Calculated properties

- gaseous Ta(CF3)Cl4⁺, doublet, cation of: tetrachloro(trifluoromethyl)tantalum: ωB97X-D3(BJ) internuclear separation R(Ta–C) 2.935 Å, Ta–Cl interatomic distance (central atom to ligand) 2.214 Å, minimum bond angle θ(C–Ta–Cl) 76 deg, largest angle subtended at Ta by C and Cl 180 deg, smallest angle subtended at tantalum by two bonded chlorine atoms 104 deg, ∠(Cl–Ta–Cl)_max 114 deg
- gaseous TaPhF4: PBE0-D3(BJ) interatomic distance between the central tantalum atom and the carbon atom of the ligand 2.117 Å, shortest Ta-F bond length (center to ligand) 1.852 Å, longest tantalum-fluorine distance from centre to ligand 1.877 Å, IAO atomic charge at the Ta center 2.08 e, QTAIM charge on the central Ta 3.03 e